Computed values

We ran RPBE//r2SCAN+rVV10 on the etch step (*O)3Si(OCH3) + HF(g) + H2O(g) → (*O)3SiF + CH3OH(g) + H2O(g) (HF replacing OCH3, with H2O as the proton's relay) on α-SiO₂ (cristobalite) (101) functionalized with 4.9 OCH₃ groups per nm² (supercell cross-section 1.63 nm²) (remark: not checked against measurements) and found that its co-adsorption energy of both molecules before reaction (negative if bound) is -0.57 eV, its reaction energy (from the separated reactants to the separated products) is -0.53 eV, its reaction energy (from the separated reactants to the separated products, at the best site found) is -0.57 eV, its reaction energy (from the separated reactants to the adsorbed products, before desorption) is 0.75 eV and its desorption energy of both gaseous products is -1.28 eV.